Simulation summary

Q: What does r2SCAN+rVV10 give for a single Ir adatom on the Ag(110) surface (remark: functionals disagree on its spin)?
A: The minimum adatom–Ag distance at the TS of the lowest-barrier hop is 2.56 Å, the adatom height at the transition state of the easiest hop, relative to the clean surface's outermost atom is 0.67 Å, the Bader charge at the saddle point for the most favorable hop is -0.41 e and the magnitude of the adatom's Hirshfeld magnetic moment (spin only) at the easiest hop's transition state is 0.73 μB.